First-principles data

[transition-state theory on r²SCAN+rVV10] methylated a-SiO₂ (SiOCH model) with 2.8 Si-CH₃ and 1.4 OH per nm², reaction Ru(tmm)(CO)3 → Ru(tmm)(CO)2* + CO (Ru(tmm)(CO)3 = tricarbonyl(trimethylenemethane)ruthenium) at a full inhibitor layer of butyltrihydroxysilane (bound by Si(nBu)(OH)3 → SiC4H11O3* + H*; 2.8 per nm²), less one molecule per cell,, 10 Pa gas pressure, 1.45 nm² cell (remark: not checked against measurements; from a constrained structure, not a true saddle; one patch of a glass that a learned potential made; the slab may have a lower form; with estimated vibrations): log10 of the prefactor of the reaction from the adsorbed state in s⁻¹ (250 °C) = 13.1, log10 of the rate constant of the reaction from the adsorbed state in s⁻¹ (250 °C) = -7.2